First-principles data

the reaction Al(CH3)3* → Al(CH3)2* + CH3* on Mo(321)
functional: optB88-vdW//rev-vdW-DF2
remark: the same calculation in rev-vdW-DF2 missed its lab check; no saddle was found on the path
activation energy along the proposed path, from the adsorbed reactant: 0.04 eV
apparent barrier along the proposed path, referenced to the gas-phase reactant: -2.33 eV

the reaction Ru(dmbd)(CO)* → Ru(CO)* + dmbd* on Ru(0001), dmbd: 2,3-dimethylbutadiene
functional: rev-vdW-DF2
remark: this method missed its lab check; no saddle, as the path falls straight to the products
activation energy along the proposed path, from the adsorbed reactant: 0.64 eV

the reaction Al(C2H5)2(Cp)* → Al(C2H5)2* + (Cp)* on Al-terminated γ-TiAl(110)
functional: RPBE//rev-vdW-DF2
remark: no saddle was found on the path; a reactant or product has no intact minimum; further bonds break past the saddle; the reactant is unbound in this method, so this means little
activation energy along the proposed path, from the adsorbed reactant: 0.19 eV

Al(C2H5)2(CH3)* → Al(C2H5)2* + CH3* on Al-terminated Al3Ta(110)
functional: r2SCAN+rVV10//rev-vdW-DF2
remark: the same calculation in rev-vdW-DF2 missed its lab check; no saddle, as the path falls straight to the products; the top lies below the separated reactants or products
activation energy along the proposed path, from the adsorbed reactant: 0.11 eV
apparent barrier along the proposed path, referenced to the gas-phase reactant: -1.44 eV

the reaction cyclo[CH(SiH2)CHCHCHCH]* → (Cp)* + SiH2* on Si-terminated tetragonal MoSi2(112)
functional: RPBE//rev-vdW-DF2
remark: the surface itself rearranges; no saddle, as the path falls straight to the products
activation energy along the proposed path, from the adsorbed reactant: 0.60 eV

bond-breaking step that turns adsorbed Ti(NH)I2 into adsorbed Ti(NH)I plus iodine adatom on N/Ti-terminated TiN(100)
functional: r2SCAN+rVV10//rev-vdW-DF2
remark: the same calculation in rev-vdW-DF2 missed its lab check; no saddle was found on the path
activation energy along the proposed path, from the adsorbed reactant: 0.73 eV

reaction IrO(EtCp)* → IrO* + (EtCp)* on Ir(211)
functional: RPBE//rev-vdW-DF2
remark: no saddle, as the path falls straight to the products
activation energy along the proposed path, from the adsorbed reactant: 0.24 eV

the reaction Rh(cyclo[C(CH2)CHCHCHCH])(chd)* → Rh(chd)* + cyclo[C(CH2)CHCHCHCH]* on Rh(111), chd: 1,3-cyclohexadiene
functional: optB88-vdW//rev-vdW-DF2
remark: the same calculation in rev-vdW-DF2 missed its lab check; no saddle, as the path falls straight to the products
activation energy along the proposed path, from the adsorbed reactant: 0.21 eV